{"formula": "bare Au(111)", "case": "ordered monolayer of the phosphonic acid C8H19O3P (R-PO(OH)2 → RPO3* + H2, R = octyl), 4.58 molecules per nm², 1 per cell", "xc": "rev-vdW-DF2", "remark": "this kind of calculation missed its lab check; without the herringbone reconstruction", "z_max(molecules) − z_max(uncoated surface), excluding H atoms [Å]": 11.1}
{"formula": "noncentrosymmetric orthorhombic Pca2₁ polymorph of Hf₀.₅Zr₀.₅O₂", "case": "epitaxial constraint: polar phase (001), biaxial strain -2%, orientation of lowest energy for this phase, 1 SQS, Hf₁₆Zr₁₆O₆₄", "xc": "r2SCAN+rVV10", "Q_Bader(Hf), mean [e]": 2.73, "Q_Bader(Zr), mean [e]": 2.69, "Q_Bader(O), mean [e]": -1.35}
{"formula": "reaction Mo(EtCp)2* + H* → Mo(EtCp)* + EtCpH* on Mo(110)", "case": "EtCpH: 1-ethylcyclopentadiene", "xc": "rev-vdW-DF2", "remark": "this method puts whole depositions too far uphill", "reaction energy at infinite separation of the adsorbed species [eV]": 0.71}
{"formula": "alpha-GaN", "case": "v(N) center, spin magnetic moments of 0 and 1 μB in charge states +1 and 0, respectively", "xc": "HISS + one-dimensional multiphonon theory with HSE06 coupling", "remark": "from an extrapolated curve; other routes probably dominate; such values missed their lab check badly, and real capture can be far faster", "direct MPE electron capture cross section at 300 K (initial charge +1) [cm²]": 8.3e-16}
{"formula": "the gas-phase dissociative electron attachment e⁻ + SiBr2 → SiBr⁻ + Br", "xc": "PBE0-D3(BJ)//ωB97X-D3(BJ)", "remark": "not checked against measurements", "thermochemical threshold E_th(0 K) [eV]": 2.27}
{"formula": "(101)-oriented alpha-cristobalite SiO₂ with a silanol number of 4.9 OH/nm2 (all single silanols)", "case": "reaction O-H* + SiH3(NSi2H6) → O-SiH2(NSi2H6)* + H2 (first ligand exchange), simulation cell of area 1.63 nm²", "xc": "r2SCAN+rVV10", "remark": "this method missed its lab check on barriers", "energy barrier relative to the adsorbed reactants [eV]": 1.46, "barrier height measured from the separated reactants [eV]": 0.94, "back-reaction barrier from the surface-bound products [eV]": 2.23}
{"formula": "gaseous SnFI⁺", "case": "doublet, cation of: fluoroiodotin", "xc": "ωB97X-D3(BJ)", "harmonic vibrational wavenumber (mode 1 of 3, in increasing order) [cm⁻¹]": 73, "harmonic vibrational wavenumber (mode 2 of 3, in increasing order) [cm⁻¹]": 152, "harmonic vibrational wavenumber (mode 3 of 3, in increasing order) [cm⁻¹]": 637}
{"formula": "Pd₂Ta", "sg": "Immm", "case": "r2SCAN-optimized geometry with lattice parameters a < b < c", "xc": "r2SCAN+SOC + Boltzmann transport with a constant mean free path", "remark": "the same calculation in r2SCAN missed its lab check; the mean Hall coefficient's sign depends on the scattering that is assumed; so anisotropic that a polycrystal's value can lie far from the mean", "ordinary Hall coefficient R_0 at 295 K in a weak field parallel to a (negative for electron-like carriers) [×10⁻¹⁰ m³/C]": -0.227, "normal Hall coefficient at 295 K (low field along b, negative for n-type conduction) [×10⁻¹⁰ m³/C]": -1.64, "low-field ordinary Hall coeff. (295 K, B ∥ c, n-type negative) [×10⁻¹⁰ m³/C]": 0.322, "ordinary Hall coefficient R_0 in the weak-field limit at 295 K, averaged over directions (negative for electron-like carriers) [×10⁻¹⁰ m³/C]": -0.516}
{"formula": "beta-Si₃N₄", "sg": "P6₃/m", "case": "Mg(Si)–v(N), N site with Si coordination number 3 and average bond distance 1.73 Å, supercell moment 0 μB for charge -1, 1 μB for charge -2", "xc": "hybrid DFT (HSE06)", "offset ΔQ of the potential energy curve minima for charge states -1 and -2 [amu^½ Å]": 2.19, "largest atom displacement on changing charge state, -1/-2 [Å]": 0.25}
{"formula": "vacant O site near the boundary between non-crystalline Al₂O₃ and non-crystalline InGaZnO₄", "case": "at a depth of 2.0 Å in amorphous Al₂O₃ from interface 2, 2-fold coordinated by Al", "xc": "TASK", "remark": "one site in one model; a metastable level in HSE06; the same calculation in HSE06 missed its lab check", "defect level (+1/0) above E_V of a-InGaZnO₄ [eV]": 2.27}
{"formula": "BN", "sg": "F-43m", "case": "Co on B's site", "xc": "DFT (r2SCAN)", "net atomic charge of Co from Bader analysis, defect charge state +2 [e]": 1.26, "net atomic charge of Co from Bader analysis, defect charge state +1 [e]": 1.23, "net atomic charge of Co from Bader analysis, defect charge state 0 [e]": 1.17, "net atomic charge of Co from Bader analysis, defect charge state -1 [e]": 1.05}
{"formula": "otherwise H-terminated 4H-SiC(0001) with bilayer steps", "case": "reaction H(g) + Cl* → HCl(g) (abstraction by a radical) at a surface C atom at a step's edge, co-adsorbed H on an adjacent C, slab supercell with 2.62 nm² surface area per side", "xc": "ωB97M-V//r2SCAN+rVV10", "remark": "r2SCAN+rVV10 missed its lab check on barriers", "activation barrier relative to the adsorbed state [eV]": 0.14, "E_TS − E(separated reactants) [eV]": 0.20, "reverse barrier height with respect to the products in their adsorbed state [eV]": 1.64, "overall energy barrier including desorption (largest rise from any state to a later one) [eV]": 0.20}
{"formula": "gas-phase dissociative electron attachment e⁻ + Zr(NEtMe)3 → Zr(NEtMe)2 + NEtMe⁻", "xc": "B2GP-PLYP-D3(BJ)//ωB97X-D3(BJ)", "remark": "not checked against measurements; a ground state's spin is unsure", "thermochemical threshold E_th(0 K) [eV]": 3.39}
{"formula": "SiN:H (Si-rich, amorphous, H content 13 at.%, model Si₅₂N₅₆H₁₆)", "case": "reaction Si-Si + HF → Si-F + H-Si of one molecule with one Si-Si bond, at one 2.56 Å bond picked for a low transition state, with the attacked Si bonded to 1 H, 2 N and 1 Si, and the leaving Si to 1 N and 3 Si at angles of 89°, 118° and 126° to the bond", "xc": "r2SCAN+rVV10", "remark": "this method missed its lab check on reaction energies; the glass is a bond-switching model", "energy of reaction from the separated gas molecule and glass, negative when energetically favored [eV]": -1.09}
{"formula": "reactant complex of the gas-phase oxidative addition Rh(EtCp) + SiH2Cl2 → Rh(SiH2Cl)(EtCp)Cl", "case": "2S+1 = 3", "xc": "ωB97X-D3(BJ)", "distance between the Si and Cl atoms whose bond is broken in the reaction [Å]": 2.08, "Mayer bond order (MBO) of the Si–Cl bond cleaved during the reaction": 1.08, "d(Rh–Si) for the bond formed by the reaction [Å]": 2.29, "Rh–Si Mayer BO (bond made in the reaction)": 0.85, "d(Rh–Cl) for the bond formed by the reaction [Å]": 3.44, "Rh–Cl Mayer BO (bond made in the reaction)": 0.06}
{"formula": "SiMe3Cl adsorbed on bare β-Ga2O3(010)", "case": "coverage 0.73 per nm², intact", "xc": "r2SCAN+rVV10", "remark": "the surface is metastable, as it has a lower form; at best metastable, as a reacted form is lower in r2SCAN+rVV10", "surface distortion energy [eV]": 0.19, "adsorbate deformation energy [eV]": 0.11, "interaction energy (E_int) of the distorted fragments, adsorbate and surface [eV]": -1.46, "E_c^nl contribution to E_ads [eV]": -0.39}